First-principles data

* Tb4CdO4Cl6 (P-3m1), temperature: 300, mass of: Cd, mass: 24.3: Boltzmann equation in r2SCAN+rVV10, with Cd's mass set to 24.3 directionally averaged κL at 300 K from the r2SCAN phonon BTE with one element's mass altered 9.64 W/m-K, largest principal value of the r2SCAN BTE lattice thermal conductivity tensor at 300 K with the mass of one element artificially altered 14.17 W/m-K, r2SCAN BTE phonon thermal conductivity κph in the direction of poorest heat conduction at 300 K, with one element assigned a different mass 0.57 W/m-K, κ_lat anisotropy ratio (max/min) at 300 K from the r2SCAN phonon BTE with mass substitution on a single element 24.86, mean phonon thermal conductivity of the isotopically pure crystal at 300 K from the Boltzmann transport equation in r2SCAN, with the mass of one element altered 9.75 W/m-K, mean relative phonon linewidth at 300 K (BTE, r2SCAN, one element's mass changed) 1.4 %
* CaCl2-type platinum dioxide, temperature: 300, grain: 20, mass of: Pt, mass: 73.0: Boltzmann equation in r2SCAN, with Pt's mass set to 73 directionally averaged κL at 300 K from the r2SCAN phonon BTE with one element's mass altered 90.74 W/m-K, largest principal value of the r2SCAN BTE lattice thermal conductivity tensor at 300 K with the mass of one element artificially altered 128.5 W/m-K, r2SCAN BTE phonon thermal conductivity κph in the direction of poorest heat conduction at 300 K, with one element assigned a different mass 70.66 W/m-K, κ_lat anisotropy ratio (max/min) at 300 K from the r2SCAN phonon BTE with mass substitution on a single element 1.82, mean phonon thermal conductivity of the isotopically pure crystal at 300 K from the Boltzmann transport equation in r2SCAN, with the mass of one element altered 91.58 W/m-K, mean relative phonon linewidth at 300 K (BTE, r2SCAN, one element's mass changed) 0.4 %
* CsAgCdSe2 (P21/c), temperature: 300, mass of: Se, mass: 127.6: Boltzmann equation in r2SCAN+rVV10, with Se's mass set to 127.6 directionally averaged κL at 300 K from the r2SCAN phonon BTE with one element's mass altered 0.52 W/m-K, largest principal value of the r2SCAN BTE lattice thermal conductivity tensor at 300 K with the mass of one element artificially altered 0.57 W/m-K, r2SCAN BTE phonon thermal conductivity κph in the direction of poorest heat conduction at 300 K, with one element assigned a different mass 0.48 W/m-K, κ_lat anisotropy ratio (max/min) at 300 K from the r2SCAN phonon BTE with mass substitution on a single element 1.19, mean phonon thermal conductivity of the isotopically pure crystal at 300 K from the Boltzmann transport equation in r2SCAN, with the mass of one element altered 0.53 W/m-K, mean relative phonon linewidth at 300 K (BTE, r2SCAN, one element's mass changed) 5.5 %
* spinel zinc rhodium oxide, temperature: 300, mass of: Zn, mass: 24.3: Boltzmann equation in r2SCAN, with Zn's mass set to 24.3 directionally averaged κL at 300 K from the r2SCAN phonon BTE with one element's mass altered 66.73 W/m-K, largest principal value of the r2SCAN BTE lattice thermal conductivity tensor at 300 K with the mass of one element artificially altered 66.73 W/m-K, r2SCAN BTE phonon thermal conductivity κph in the direction of poorest heat conduction at 300 K, with one element assigned a different mass 66.73 W/m-K, κ_lat anisotropy ratio (max/min) at 300 K from the r2SCAN phonon BTE with mass substitution on a single element 1.00, mean phonon thermal conductivity of the isotopically pure crystal at 300 K from the Boltzmann transport equation in r2SCAN, with the mass of one element altered 66.96 W/m-K, mean relative phonon linewidth at 300 K (BTE, r2SCAN, one element's mass changed) 0.7 %
* marcasite-type osmium diphosphide, temperature: 300, mass of: P, mass: 4.0: Boltzmann equation in r2SCAN, with P's mass set to 4 directionally averaged κL at 300 K from the r2SCAN phonon BTE with one element's mass altered 124.49 W/m-K, largest principal value of the r2SCAN BTE lattice thermal conductivity tensor at 300 K with the mass of one element artificially altered 131.79 W/m-K, r2SCAN BTE phonon thermal conductivity κph in the direction of poorest heat conduction at 300 K, with one element assigned a different mass 116.97 W/m-K, κ_lat anisotropy ratio (max/min) at 300 K from the r2SCAN phonon BTE with mass substitution on a single element 1.13, mean phonon thermal conductivity of the isotopically pure crystal at 300 K from the Boltzmann transport equation in r2SCAN, with the mass of one element altered 157.38 W/m-K, mean relative phonon linewidth at 300 K (BTE, r2SCAN, one element's mass changed) 0.3 %
* ErOBr (R-3m), temperature: 300, mass of: Br, mass: 35.5: Boltzmann equation in r2SCAN+rVV10, with Br's mass set to 35.5 directionally averaged κL at 300 K from the r2SCAN phonon BTE with one element's mass altered 12.94 W/m-K, largest principal value of the r2SCAN BTE lattice thermal conductivity tensor at 300 K with the mass of one element artificially altered 18.57 W/m-K, r2SCAN BTE phonon thermal conductivity κph in the direction of poorest heat conduction at 300 K, with one element assigned a different mass 1.70 W/m-K, κ_lat anisotropy ratio (max/min) at 300 K from the r2SCAN phonon BTE with mass substitution on a single element 10.93, mean phonon thermal conductivity of the isotopically pure crystal at 300 K from the Boltzmann transport equation in r2SCAN, with the mass of one element altered 13.14 W/m-K, mean relative phonon linewidth at 300 K (BTE, r2SCAN, one element's mass changed) 1.0 %
* zincblende magnesium sulfide, temperature: 300, mass of: S, mass: 79.0: Boltzmann equation in r2SCAN+rVV10, with S's mass set to 79 directionally averaged κL at 300 K from the r2SCAN phonon BTE with one element's mass altered 36.20 W/m-K, largest principal value of the r2SCAN BTE lattice thermal conductivity tensor at 300 K with the mass of one element artificially altered 36.20 W/m-K, r2SCAN BTE phonon thermal conductivity κph in the direction of poorest heat conduction at 300 K, with one element assigned a different mass 36.20 W/m-K, κ_lat anisotropy ratio (max/min) at 300 K from the r2SCAN phonon BTE with mass substitution on a single element 1.00, mean phonon thermal conductivity of the isotopically pure crystal at 300 K from the Boltzmann transport equation in r2SCAN, with the mass of one element altered 38.37 W/m-K, mean relative phonon linewidth at 300 K (BTE, r2SCAN, one element's mass changed) 0.7 %
* NaInS2 (R-3m), temperature: 300, mass of: In, mass: 45.0: Boltzmann equation in r2SCAN, with In's mass set to 45 directionally averaged κL at 300 K from the r2SCAN phonon BTE with one element's mass altered 3.73 W/m-K, largest principal value of the r2SCAN BTE lattice thermal conductivity tensor at 300 K with the mass of one element artificially altered 4.49 W/m-K, r2SCAN BTE phonon thermal conductivity κph in the direction of poorest heat conduction at 300 K, with one element assigned a different mass 2.20 W/m-K, κ_lat anisotropy ratio (max/min) at 300 K from the r2SCAN phonon BTE with mass substitution on a single element 2.04, mean phonon thermal conductivity of the isotopically pure crystal at 300 K from the Boltzmann transport equation in r2SCAN, with the mass of one element altered 3.74 W/m-K, mean relative phonon linewidth at 300 K (BTE, r2SCAN, one element's mass changed) 2.9 %